Simulation summary

* hydroxylated monoclinic ZrO2(-111), with 4.5 bridging OH per nm², surface Zr atom (bonded to 7 O; 1.6 Å below the adsorbate-free surface's top heavy atom) beside intact adsorbed acetone, coverage 0.75 per nm²: HSE06 ΔSCF on r²SCAN+rVV10 geometries (remark: its lab check passed, but had no case like this; a bond of the surface opens; less sure for a transition metal in a compound) Zr 3d5/2 binding energy shift relative to the substrate peak -0.26 eV